First-principles data

compound  symmetry  method  mixing energy relative to SrCa$_3$Ge$_2$ and SrCa$_3$Si$_2$ in the Pmc21 structure [meV/atom]
Sr2Ca6SiGe3  Pm  PBEsol  0.304
SrCa<sub>3</sub>SiGe  Pm  N12  1.658
Ca$_6$Sr$_2$Si$_3$Ge  Pm, monoclinic  HSE06  -0.124